Crystal	Space group	Case	Functional	Remark	Energy to form one repeat length of step edge [meV]	Formation energy per unit length of step edge [meV/Å]
hexagonal Co	P6_3/mmc	[1-210]-oriented step edge, as found on vicinal surfaces inclined toward (10-10), on the (10-11) face, unreconstructed, terrace ending in a close pair of planes, one layer high, from the vicinal (40-43) surface with terraces 17.0 Å wide, lowest-energy edge termination in PBEsol, whose least coordinated atom is Co with 8 neighbours	DFT-PBEsol	the same calculation in r2SCAN+rVV10 missed its lab check; depends on the convention for the terraces' area, here their perpendicular projection	103	42.1